Simulation summary

With r2SCAN+U, we obtain for CsBa2Fe2F11 in I4/mmm a spin polarisation of a current along its best direction of 0.0 %, a largest altermagnetic splitting of 0.00 eV and a mean altermagnetic splitting of 0.000 eV.

Calculations on SrLa2Fe2O7 in I4mm with r2SCAN+U yield a spin polarisation of a current along its best direction of 0.0 %, a largest altermagnetic splitting of 0.00 eV and a mean altermagnetic splitting of 0.000 eV.

Calculations on ScFeC2 in P4/nmm with r2SCAN yield a spin polarisation of a current along its best direction of 0.0 %, a largest altermagnetic splitting of 0.00 eV and a mean altermagnetic splitting of 0.000 eV.

With r2SCAN+U+rVV10, we obtain for Co2CrBr6 in Pc a spin polarisation of a current along its best direction of 0.0 %, a largest altermagnetic splitting of 0.00 eV, a mean altermagnetic splitting of 0.000 eV and a lead of the best altermagnetic order over the best other of -7.6 meV per magnetic atom.

Calculations on Tl2CuMnCl6 in Pbam with r2SCAN+rVV10 yield a spin polarisation of a current along its best direction of 0.0 %, a largest altermagnetic splitting of 0.00 eV, a mean altermagnetic splitting of 0.000 eV and a lead of the best altermagnetic order over the best other of -29.9 meV per magnetic atom.

Calculations on Fe(SeO4)F in C2/c with r2SCAN+U yield a spin polarisation of a current along its best direction of 0.0 %, a largest altermagnetic splitting of 0.00 eV, a mean altermagnetic splitting of 0.000 eV and a lead of the best altermagnetic order over the best other of -0.3 meV per magnetic atom.

Calculations on VO(OH) in Pmn21 with r2SCAN yield a spin polarisation of a current along its best direction of 0.0 %, a largest altermagnetic splitting of 0.00 eV, a mean altermagnetic splitting of 0.000 eV and a lead of the best altermagnetic order over the best other of -87.8 meV per magnetic atom.

Calculations on FeF2 in Imma with r2SCAN+U yield a spin polarisation of a current along its best direction of 0.0 %, a largest altermagnetic splitting of 0.00 eV and a mean altermagnetic splitting of 0.000 eV.

Calculations on KReCl5 in C2/c with r2SCAN yield a spin polarisation of a current along its best direction of 0.0 %, a largest altermagnetic splitting of 0.00 eV, a mean altermagnetic splitting of 0.000 eV and a lead of the best altermagnetic order over the best other of -2.1 meV per magnetic atom.

Calculations on KOsO2F2 in I4/mcm with r2SCAN+rVV10 yield a spin polarisation of a current along its best direction of 0.0 %, a largest altermagnetic splitting of 0.00 eV and a mean altermagnetic splitting of 0.000 eV.

With r2SCAN, we obtain for LiLaFeTe3 in Cmcm a spin polarisation of a current along its best direction of 0.0 %, a largest altermagnetic splitting of 0.00 eV, a mean altermagnetic splitting of 0.000 eV and a lead of the best altermagnetic order over the best other of -2.7 meV per magnetic atom.

Calculations on FeTaO4 in P2/c with r2SCAN+rVV10 yield a spin polarisation of a current along its best direction of 0.0 %, a largest altermagnetic splitting of 0.00 eV and a mean altermagnetic splitting of 0.000 eV.

Calculations on tavorite-type Fe(SO4)(OH) with r2SCAN+rVV10 yield a spin polarisation of a current along its best direction of 0.0 %, a largest altermagnetic splitting of 0.00 eV, a mean altermagnetic splitting of 0.000 eV and a lead of the best altermagnetic order over the best other of -7.9 meV per magnetic atom.

With r2SCAN+U+rVV10, we obtain for MnGeO4 in I4_1md a spin polarisation of a current along its best direction of 0.0 %, a largest altermagnetic splitting of 0.00 eV, a mean altermagnetic splitting of 0.000 eV and a lead of the best altermagnetic order over the best other of -2.5 meV per magnetic atom.

With r2SCAN, we obtain for pyrochlore PbReO3 a spin polarisation of a current along its best direction of 0.0 %, a largest altermagnetic splitting of 0.00 eV, a mean altermagnetic splitting of 0.000 eV and a lead of the best altermagnetic order over the best other of -38.2 meV per magnetic atom.

With r2SCAN+U, we obtain for CrO2 in P4_12_12 a spin polarisation of a current along its best direction of 0.0 %, a largest altermagnetic splitting of 0.00 eV, a mean altermagnetic splitting of 0.000 eV and a lead of the best altermagnetic order over the best other of -40.3 meV per magnetic atom.

Calculations on MgNiP2O7 in C2 with r2SCAN+U yield a spin polarisation of a current along its best direction of 0.0 %, a largest altermagnetic splitting of 0.00 eV and a mean altermagnetic splitting of 0.000 eV.

With r2SCAN+U, we obtain for FeO in P21/c a spin polarisation of a current along its best direction of 0.0 %, a largest altermagnetic splitting of 0.00 eV, a mean altermagnetic splitting of 0.000 eV and a lead of the best altermagnetic order over the best other of -2.5 meV per magnetic atom.

Calculations on marcasite-type NiSe2 in Pnnm with r2SCAN yield a spin polarisation of a current along its best direction of 0.0 %, a largest altermagnetic splitting of 0.00 eV, a mean altermagnetic splitting of 0.000 eV and a lead of the best altermagnetic order over the best other of -26.1 meV per magnetic atom.

With r2SCAN+rVV10, we obtain for CsCuCrF6 in Imma a spin polarisation of a current along its best direction of 0.0 %, a largest altermagnetic splitting of 0.00 eV and a mean altermagnetic splitting of 0.000 eV.

Calculations on MnF3 in I41/a with r2SCAN+U yield a spin polarisation of a current along its best direction of 0.0 %, a largest altermagnetic splitting of 0.00 eV, a mean altermagnetic splitting of 0.000 eV and a lead of the best altermagnetic order over the best other of -31.3 meV per magnetic atom.

With r2SCAN+rVV10, we obtain for MnSe2 in Pnnm a spin polarisation of a current along its best direction of 35 %, a largest altermagnetic splitting of 0.46 eV, a mean altermagnetic splitting of 0.075 eV and a lead of the best altermagnetic order over the best other of 31.5 meV per magnetic atom.

With r2SCAN, we obtain for Na2CoTiO4 in Imma a spin polarisation of a current along its best direction of 0.0 %, a largest altermagnetic splitting of 0.00 eV, a mean altermagnetic splitting of 0.000 eV and a lead of the best altermagnetic order over the best other of -2.2 meV per magnetic atom.

With r2SCAN+U, we obtain for Ba2SmMoO6 in C2/m a spin polarisation of a current along its best direction of 0.0 %, a largest altermagnetic splitting of 0.00 eV and a mean altermagnetic splitting of 0.000 eV.

Calculations on CuP2O6 in I-42d with r2SCAN yield a spin polarisation of a current along its best direction of 0.0 %, a largest altermagnetic splitting of 0.00 eV, a mean altermagnetic splitting of 0.000 eV and a lead of the best altermagnetic order over the best other of -0.9 meV per magnetic atom.

With r2SCAN, we obtain for CrVS3 in P-31c a spin polarisation of a current along its best direction of 0.0 %, a largest altermagnetic splitting of 0.00 eV, a mean altermagnetic splitting of 0.000 eV and a lead of the best altermagnetic order over the best other of -6.1 meV per magnetic atom.

Calculations on Cu3(AsO4)2 in P-1 with r2SCAN yield a spin polarisation of a current along its best direction of 0.0 %, a largest altermagnetic splitting of 0.00 eV and a mean altermagnetic splitting of 0.000 eV.

Calculations on BaNiF4 in Cmc2_1 with r2SCAN+U yield a spin polarisation of a current along its best direction of 0.0 %, a largest altermagnetic splitting of 0.00 eV, a mean altermagnetic splitting of 0.000 eV and a lead of the best altermagnetic order over the best other of -18.6 meV per magnetic atom.

Calculations on RbMn3ScTe5 in P2_1 with r2SCAN+rVV10 yield a spin polarisation of a current along its best direction of 0.0 %, a largest altermagnetic splitting of 0.00 eV, a mean altermagnetic splitting of 0.000 eV and a lead of the best altermagnetic order over the best other of -11.5 meV per magnetic atom.

With r2SCAN+U, we obtain for LiTl2CrCl6 in P-3m1 a spin polarisation of a current along its best direction of 0.0 %, a largest altermagnetic splitting of 0.00 eV and a mean altermagnetic splitting of 0.000 eV.

With r2SCAN+U, we obtain for BaNi2(AsO4)2 in R-3 a spin polarisation of a current along its best direction of 0.0 %, a largest altermagnetic splitting of 0.00 eV and a mean altermagnetic splitting of 0.000 eV.

Calculations on MnCl2F in C2/c with r2SCAN+U+rVV10 yield a spin polarisation of a current along its best direction of 0.0 %, a largest altermagnetic splitting of 0.00 eV, a mean altermagnetic splitting of 0.000 eV and a lead of the best altermagnetic order over the best other of -82.2 meV per magnetic atom.